First-principles data

HSE run on monoclinic hafnium dioxide (P21/c), W on the Hf site paired with Si on the Hf site, net spin 0 μB at charge +2 and 1 μB at charge +1 (remark: the host also self-traps holes; such barriers missed their lab check, and real ones can be far lower) finished: classical capture barrier from the configuration-coordinate curves (hole capture at charge +1) = 1.55 eV, Marcus capture barrier (hole capture at charge +1) = 1.39 eV
DD-r2SCAN run on cubic yttrium(III) oxide, Si on the Y site, on the Y site with 6 O neighbours at a mean 2.28 Å, net spin 0 μB at charge -1 and 1 μB at charge -2, in a metastable form at charge -2 (remark: it has rearranged away from the named sites; such barriers missed their lab check, and real ones can be far lower) finished: classical capture barrier from the configuration-coordinate curves (electron capture at charge -1) = 0.12 eV
HSE run on germanium (Ge), substitutional C paired with substitutional As, net spin 1 μB at charge 0 and 0 μB at charge -1 (remark: the pair isn't bound at some charges; from an extrapolated curve; such barriers missed their lab check, and real ones can be far lower) finished: classical capture barrier from the configuration-coordinate curves (electron capture at charge 0) = 0.01 eV, classical capture barrier from the configuration-coordinate curves (hole capture at charge -1) = 0.47 eV
HSE run on zinc(II) oxide (ZnO), H interstitial defect paired with N on the O site, net spin 1 μB at charge +1 and 0 μB at charge 0, in a metastable form at charge 0 (remark: the carrier changes its orbital on the way; one vibration describes it poorly; such barriers missed their lab check, and real ones can be far lower) finished: classical capture barrier from the configuration-coordinate curves (electron capture at charge +1) = 0.70 eV
HISS run on α-quartz SiO2 (P3221), As on Si's site next to Zr on Si's site, net spin 0 μB at charge +1 and 1 μB at charge 0 (remark: one charge is never the lowest (negative U); one vibration describes it poorly; such barriers missed their lab check, and real ones can be far lower) finished: classical capture barrier from the configuration-coordinate curves (hole capture at charge 0) = 0.59 eV, Marcus capture barrier (hole capture at charge 0) = 0.33 eV
HISS run on 4H-carborundum, O interstitial defect paired with a Si-on-C antisite, on the quasi-cubic site of C, net spin 1 μB at charge +1 and 0 μB at charge 0 (remark: one charge is never the lowest (negative U); from an extrapolated curve; such barriers missed their lab check, and real ones can be far lower) finished: classical capture barrier from the configuration-coordinate curves (hole capture at charge 0) = 0.17 eV
HISS run on magnesia (MgO), C on the O site, net spin 1 μB at charge -1 and 0 μB at charge -2 (remark: such barriers missed their lab check, and real ones can be far lower) finished: classical capture barrier from the configuration-coordinate curves (electron capture at charge -1) = 0.18 eV, Marcus capture barrier (electron capture at charge -1) = 0.17 eV
HSE run on hexagonal germanium oxide, Mg on the Ge site, net spin 1 μB at charge -1 and 0 μB at charge -2 (remark: such barriers missed their lab check, and real ones can be far lower) finished: classical capture barrier from the configuration-coordinate curves (electron capture at charge -1) = 0.41 eV, Marcus capture barrier (electron capture at charge -1) = 0.70 eV
HISS run on diamond cubic Si (Fd-3m), N on Si's site next to interstitial O, net spin 1 μB at charge 0 and 0 μB at charge -1 (remark: such barriers missed their lab check, and real ones can be far lower) finished: classical capture barrier from the configuration-coordinate curves (electron capture at charge 0) = 0.01 eV, Marcus capture barrier (electron capture at charge 0) = 0.01 eV, Marcus capture barrier (hole capture at charge -1) = 0.98 eV
HISS run on hexagonal lanthanum(III) oxide (P-3m1), C on the O site, net spin 1 μB at charge +1 and 2 μB at charge 0, in a metastable form at charge +1 (remark: one charge is never the lowest (negative U); a lower electronic state was found; the host also self-traps holes; such barriers missed their lab check, and real ones can be far lower) finished: classical capture barrier from the configuration-coordinate curves (hole capture at charge 0) = 0.74 eV, Marcus capture barrier (hole capture at charge 0) = 0.66 eV
r²SCAN run on bixbyite In2O3 (Ia-3), Se on O's site, net spin 1 μB at charge +3 and 0 μB at charge +2, in a metastable form at charge +3 (remark: it has rearranged away from the named sites; one charge is never the lowest (negative U); one charge would lose its carrier to a band; the host also self-traps holes; such barriers missed their lab check, and real ones can be far lower) finished: classical capture barrier from the configuration-coordinate curves (hole capture at charge +2) = 0.50 eV
r²SCAN run on antiferrodistortive strontium titanium oxide, Au on the Ti site, net spin 1 μB at charge 0 and 0 μB at charge -1 (remark: one charge is never the lowest (negative U); depends on the cell's size; may include a distortion of the host itself; such barriers missed their lab check, and real ones can be far lower) finished: classical capture barrier from the configuration-coordinate curves (electron capture at charge 0) = 0.00 eV, Marcus capture barrier (electron capture at charge 0) = 0.00 eV, classical capture barrier from the configuration-coordinate curves (hole capture at charge -1) = 0.03 eV, Marcus capture barrier (hole capture at charge -1) = 0.02 eV
DD-r2SCAN run on aluminium arsenide (AlAs), O on the As site, net spin 1 μB at charge 0 and 0 μB at charge -1 (remark: one vibration describes it poorly; such barriers missed their lab check, and real ones can be far lower) finished: classical capture barrier from the configuration-coordinate curves (electron capture at charge 0) = 0.01 eV, Marcus capture barrier (electron capture at charge 0) = 0.00 eV, Marcus capture barrier (hole capture at charge -1) = 0.19 eV
HISS run on rutile SnO2 (P42/mnm), Fe on Sn's site, net spin 3 μB at charge +1 and 4 μB at charge 0 (remark: a lower electronic state was found; from an extrapolated curve; such barriers missed their lab check, and real ones can be far lower) finished: classical capture barrier from the configuration-coordinate curves (electron capture at charge +1) = 1.22 eV
DD-r2SCAN run on zinc(II) selenide (ZnSe), H interstitial defect, net spin 0 μB at charge +1 and 1 μB at charge 0 (remark: a lower electronic state was found; one charge is never the lowest (negative U); one vibration describes it poorly; such barriers missed their lab check, and real ones can be far lower) finished: classical capture barrier from the configuration-coordinate curves (hole capture at charge 0) = 0.14 eV
r²SCAN run on rutile TiO2 (P42/mnm), Ni on Ti's site, net spin 1 μB at charge -1 and 2 μB at charge -2 (remark: the carrier changes its orbital on the way; depends on the cell's size; the host also self-traps holes; from an extrapolated curve; such barriers missed their lab check, and real ones can be far lower) finished: classical capture barrier from the configuration-coordinate curves (hole capture at charge -2) = 0.03 eV
DD-r2SCAN run on HfZrO4 (Pc), Ag on Hf's site, net spin 1 μB at charge -2 and 0 μB at charge -3 (remark: the host also self-traps holes; from an extrapolated curve; such barriers missed their lab check, and real ones can be far lower) finished: classical capture barrier from the configuration-coordinate curves (hole capture at charge -3) = 1.36 eV
HISS run on Si2N2O (Cmc21), O on N's site, net spin 0 μB at charge -1 and 1 μB at charge -2, in a metastable form at charge -1 (remark: one charge is never the lowest (negative U); such barriers missed their lab check, and real ones can be far lower) finished: classical capture barrier from the configuration-coordinate curves (electron capture at charge -1) = 0.29 eV
HSE run on beta-gallia (C2/m), native O interstitial paired with a H interstitial defect, net spin 1 μB at charge 0 and 0 μB at charge -1, in a metastable form at charge -1 (remark: one charge is never the lowest (negative U); such barriers missed their lab check, and real ones can be far lower) finished: classical capture barrier from the configuration-coordinate curves (electron capture at charge 0) = 0.02 eV, Marcus capture barrier (electron capture at charge 0) = 0.00 eV
DD-r2SCAN run on alpha-aluminium oxide (R-3c), La on the Al site, net spin 2 μB at charge +2 and 1 μB at charge +1 (remark: the carrier changes its orbital on the way; from an extrapolated curve; such barriers missed their lab check, and real ones can be far lower) finished: classical capture barrier from the configuration-coordinate curves (hole capture at charge +1) = 0.00 eV
DD-r2SCAN run on indium gallium zinc oxide (InGaZnO4) (P2/m), native O interstitial paired with a Ga-on-Zn antisite, with its cations ordered, net spin 0 μB at charge +1 and 1 μB at charge 0, in a metastable form at charge +1 (remark: a lower electronic state was found; one charge is never the lowest (negative U); the pair isn't bound at some charges; one vibration describes it poorly; such barriers missed their lab check, and real ones can be far lower) finished: classical capture barrier from the configuration-coordinate curves (hole capture at charge 0) = 0.05 eV
HSE run on gallium(III) nitride (GaN), P on the N site paired with Ca on the Ga site, net spin 0 μB at charge +1 and 1 μB at charge 0, in a metastable form at charge +1 (remark: it has rearranged away from the named sites; the carrier changes its orbital on the way; one vibration describes it poorly; from an extrapolated curve; such barriers missed their lab check, and real ones can be far lower) finished: classical capture barrier from the configuration-coordinate curves (electron capture at charge +1) = 0.07 eV, classical capture barrier from the configuration-coordinate curves (hole capture at charge 0) = 0.35 eV
r²SCAN run on beta-trisilicon tetranitride, vacancy on the N sublattice paired with Ti on the Si site, on the N site with 3 Si neighbours at a mean 1.74 Å, net spin 1 μB at charge -2 and 2 μB at charge -3 (remark: the spin is unsure; such barriers missed their lab check, and real ones can be far lower) finished: classical capture barrier from the configuration-coordinate curves (electron capture at charge -2) = 0.12 eV, Marcus capture barrier (electron capture at charge -2) = 0.12 eV
HSE run on indium(III) phosphide (InP), In-on-P antisite, net spin 2 μB at charge +2 and 3 μB at charge +1 (remark: the spin is unsure; from an extrapolated curve; such barriers missed their lab check, and real ones can be far lower) finished: classical capture barrier from the configuration-coordinate curves (electron capture at charge +2) = 0.16 eV